Ni6InSi (P4/mmm), (001) surface by DFT (r2SCAN) => surface energy γ 1.7 J/m^2
rhombohedral RbBiTe$_2$(10$\bar{1}$4) slab (R$\bar{3}$m, No. 166), atoms: as cut by r²SCAN+rVV10 => IE (semilocal DFT) 5.15 eV, semilocal EA 3.77 eV
monoclinic CF$_4$ (C2/c, No. 15) by r²SCAN+rVV10 => enthalpy of formation -2.0 eV atom⁻¹
tetragonal Sc$_4$AgIn$_3$ (P4/mmm, No. 123) by DFT (r2SCAN) => crystallographic density D$_x$ 6.03 g/cm³, energy relative to the most stable decomposition products 19 meV per atom, cohesive energy 3.75 eV atom⁻¹, density of states at the Fermi level 0.61 per eV per atom
cubic Cd$_3$ZnS$_4$ (P$\bar{4}$3m, No. 215) by r²SCAN+rVV10, without spin-orbit coupling, over all directions => m$_e$* 0.17 m_e
tetragonal Sc$_2$VPd$_9$ (P4/mmm, No. 123) by DFT (r2SCAN) => enthalpy of formation -0.7 eV atom⁻¹
rhombohedral In$_3$TeSe$_3$ (R$\bar{3}$, No. 148) by r²SCAN+rVV10 => G-modulus 15 GPa, Young's modulus 40 GPa
PrAg8Al4 (I4/mmm), (001) surface by DFT (r2SCAN) => work function Φ 4.1 eV
monoclinic HgAu$_2$SnTe$_3$S(001) slab (Cm, No. 8) by r²SCAN+rVV10 => surface energy γ 0.2 J/m^2
monoclinic GaAl$_7$N$_8$ (Cm, No. 8), magnesium substituting for aluminum by the study of a defect (r²SCAN, along one configuration coordinate) => defect emission linewidth (FWHM) at T = 300 K 0.53 eV, Huang-Rhys factor of the defect 8.2
monoclinic GeS$_2$ (C2/c, No. 15) by G0W0 from r²SCAN (with r²SCAN's spin-orbit coupling added) => calculated minimum direct band gap (G0W0+SOC) 3.24 eV, calculated offset of the smallest direct gap above the band gap in G0W0 with SOC 0.00 eV
Pa2SnSb3 (P-4m2) by DFT (r2SCAN) => minimum plasma frequency over all directions 1.57 eV, max. eigenvalue of the ω$_p$ tensor 3.50 eV, plasma frequency for light polarized along a 3.50 eV, ω$_p$ (E ∥ b) 3.50 eV, c-axis plasma frequency 1.57 eV, Fermi velocity (RMS average) 3.68 10⁵ m/s